Simulation summary

compound	case	theory	remark	C_Q (e²qQ/h) of ¹⁷O [MHz]
amorphous InGaZnO4 generated with a cooling rate of 3 K/ps	O atom (bonded to 1 In, 1 Ga and 1 Zn at 1.84 to 2.22 Å), quenched structure 3, no defects	HSE06 on r2SCAN geometries	such values missed their lab check; a learned potential made the glass	-2.94